DFT results

We ran optB88-vdW//r2SCAN+rVV10 on MoCl5 adsorbed on a full inhibitor layer of butyltrihydroxysilane (bound by Si(nBu)(OH)3 → SiC4H11O3* + ½ H2; 5.6 per nm²), less one molecule per cell, on clean TiN(100) surface (1.78 nm² of surface per supercell) (remark: not checked against measurements; the adsorbed precursor is ionized, so this holds only at about one per cell) and found that its molecular adsorption energy, E(surface + molecule) − E(surface) − E(molecule) is -1.52 eV.

When the reaction Al(CH3)2* + WF6* → Al(CH3)2F* + WF5* on W(110) is calculated with r2SCAN+rVV10//rev-vdW-DF2 (remark: this method puts whole depositions too far uphill; an adsorbed state has a lower form, perhaps behind a barrier; a bond is so stretched that an adsorbate may be little more than its pieces), the reaction energy for separately adsorbed reactants and products is -2.78 eV.

We ran HSE06 (partly with r2SCAN force constants) + T-matrix and Boltzmann transport on Mn on C's site in C (Fd-3m) (charge +1, 2 unpaired electrons, no free-carrier scattering, 1e20 defects/cm³) (remark: the same calculation in r2SCAN missed its lab check on dopants that give free carriers; leaves out scattering by the defect's spin or reorientation; from a small supercell, whose images affect the defect strongly) and found that its reduction in lattice thermal conductivity at 300 K is 76 % and its defect-induced thermal resistivity at 300 K is 1.2 m K/kW.

When one Al atom on free-standing monolayer 1H-MoS2 with three empty S columns about one ring (where it lands, in a periodic sheet of 75 atoms) is calculated with r2SCAN+rVV10, the E$_{HOMO}$ − E$_{vac}$ (atom side) is -5.74 eV and the LUMO energy relative to the vacuum level on the atom's side is -5.31 eV.

We ran rev-vdW-DF2 on the reaction MoBr3* → MoBr2* + Br* on Mo(111) (remark: this method missed its lab check; the saddle is mainly another motion than the bond's breaking) and found that its activation energy from the adsorbed reactant is 0.11 eV.

We ran PBEsol on a foreign Ag atom on the (111) crystal face of Cu (copper) (Fm-3m) (Ag_Cu substitution in the A-step edge row, unreconstructed (557) vicinal with 12.4 Å wide terraces, 1 Ag per 7.6 Å of step) (remark: converged only to about 0.04 eV) and found that its work function minus that of the bare surface is 0.00 eV.

We ran RPBE//rev-vdW-DF2 on the reaction Rh(EtCp)(chd)* → Rh(cyclo[C(CHCH3)CHCHCHCH])(chd)* + H* on Rh(111) precovered with 10.2 H per nm² (1.57 nm² cell, chd: 1,3-cyclohexadiene) and found that its ΔE$_a$,app (covered − clean), with gas-phase reference states is 0.27 eV.

We ran r2SCAN+rVV10 on r2SCAN geometries on Zn interstitial in a-Al$_3$O$_3$N (cell average, taking the minimum-energy configuration from each cell) (remark: not checked against measurements; a learned potential made the glass) and found that its transition level ε(0/+2) measured from the VBM is 2.27 eV.

We ran r2SCAN+rVV10 on wurtzite-structure Ga$_{0.75}$Sc$_{0.25}$N with 16.7% of its cation sites occupied by Al (fully relaxed Ga$_{28}$Sc$_{12}$Al$_8$N$_{48}$ supercell, one special quasi-random structure) (remark: not checked against measurements) and found that its thickness-extensional coupling factor squared, k_t² is 8.8 %.

We ran r2SCAN+rVV10 on an inhibitor layer of 3-hexyne (bound by hexyne + H* → C6H11*) on a-WO$_3$ with 4.1 OH/nm² (W native oxide model) (in-plane cell area 1.46 nm², areal density of 0.7 molecules/nm²) (remark: one patch of a glass that a learned potential made) and found that its surface coverage θ from the molecules' van der Waals radii is 0.25, its diameter of the largest pinhole in the layer is 8.5 Å and its average elevation of the molecules' outermost atoms above the surface is 3.1 Å.

We ran HSE06 on V_O near the a-Hf$_{0.5}$Zr$_{0.5}$O$_2$/a-SiO$_2$ interface (distance to interface 1 = 3.1 Å, in a-SiO$_2$, Si coordination number 2) (remark: one site in one model) and found that its net magnetic moment (spin only) in charge state 0 is 0.00 μB and its nearest Si–Si spacing across the vacancy for q = 0 is 2.58 Å.

When an H atom (neighbours In at 1.72 Å (which has 4 O), Zn at 1.84 Å (5 O); nearest O at 2.50 and 2.63 Å; H at 2.21 Å) at an O vacancy holding two H (charge 0; as two H on metals; the missing O was bonded to 1 In and 2 Ga; nearest metals Ga at 2.0 Å, Ga at 2.0 Å, In at 2.4 Å, Zn at 2.9 Å and Zn at 3.0 Å) in amorphous InGaZnO$_4$ is calculated with LAK on r2SCAN geometries (remark: such values missed their lab check, which had only other elements; a learned potential made the glass), the electric quadrupole coupling constant C_Q of the ²H nucleus is 0.087 MHz and the η$_Q$ is 0.09.